{"compound": "Li3MgPd2Ge2", "space_group": "P3m1", "method": "DFT (r2SCAN)", "density [g/cm^3]": 5.13, "ΔE vs. competing phases [meV atom⁻¹]": 103, "cohesion energy [eV atom⁻¹]": 3.24, "DOS at the Fermi level [per eV per atom]": 0.57}
{"compound": "BaMg₂CoH₈", "space_group": "Pmmm", "method": "DFT (r2SCAN)", "density [g/cm^3]": 3.25, "ΔE vs. competing phases [meV atom⁻¹]": 34, "cohesion energy [eV atom⁻¹]": 2.77, "DOS at the Fermi level [per eV per atom]": 0.15}
{"compound": "YRh₅", "space_group": "P6/mmm", "method": "DFT (PBEsol)", "density [g/cm^3]": 10.22, "DOS at the Fermi level [per eV per atom]": 1.26}
{"compound": "Li₆NBr₃", "space_group": "Fm3̄m", "method": "r2SCAN+rVV10", "density [g/cm^3]": 2.78, "ΔE vs. competing phases [meV atom⁻¹]": 60, "cohesion energy [eV atom⁻¹]": 3.08}